DFT results

According to CCSD(T)//ωB97X-D3(BJ), dissociative electron attachment to gas-phase RuOCl yielding RuCl⁻ + O (remark: not checked against measurements; some of this molecule's thresholds have a large triples correction; a ground state's spin is unsure) has an E_th (thermochemical, 0 K) of 3.24 eV.
At the RPBE ΔSCF on r2SCAN+rVV10 geometries level, a surface Rh atom (bonded to 9 Rh, and to Cl of the adsorbate; level with the adsorbate-free surface's top heavy atom; one of 6 alike) beside intact adsorbed TiCl4 on bare (111)-oriented rhodium surface (coverage 1.01 per nm²) (remark: its lab check passed, but had no case like this) shows a Rh 3d5/2 binding energy (referenced to the Fermi level, calibrated to one measured line) of 306.81 eV and a Rh 3d5/2 relative binding energy (substrate line set to zero) of -0.41 eV.
At the PBEsol + a Boltzmann-Landauer line model level, a polycrystalline L12 Al3Sc interconnect line with a 1 nm nonconducting liner (trench twice as deep as wide, 295 K, diffuse walls, grain length three times the conductor's width) (remark: not checked against measurements; some of the line model's inputs missed their lab checks; the grain boundaries' resistance may depend on the cell) shows a per-length wire resistance in a 12 nm wide trench of 924 Ω/μm.
According to B3LYP-D4/C-PCM, the first intermediate on the reaction path for Si–N cleavage by HF₂⁻(aq) in SiBN modeled as the Si(NH₂)₃-NHBH₂ cluster (3 further explicit waters, etchant at 1 mol/L, associative path; at this point: adduct) has a r(Si–N_leaving) of 1.780 angstrom, a length of the new Si-F bond of 1.725 angstrom and an angle between the newly formed bond and the leaving-group bond of 91 deg.